We ran r2SCAN on La on Hf's site next to Ta on Hf's site in monoclinic HfO2 in P21/c (in its lowest form at each charge) (remark: not checked against measurements) and found that its minimum principal component of the elastic dipole tensor for q = 0 (positive = expansive) is 8.0 eV, its intermediate principal elastic dipole component, charge 0 (sign convention: positive = expansive) is 15.8 eV and its largest eigenvalue of the defect force-dipole tensor at charge 0 (positive when the defect expands the lattice) is 19.3 eV.